First-principles data

When V_O defect in the interface region of HfSiO4 on Si(001) (7.4 Å into a-HfSiO4 from interface 2 (lower Si(001)/a-HfSiO4 interface), site bonded to 1 Hf and 1 Si) is calculated with r²SCAN (remark: one site in one model; not converged with the cell's size; a lower structure may be missing; the same calculation in HSE06 missed its lab check), the trap energy ET − EV for the +2/0 transition, referenced to the Si valence band is 0.03 eV.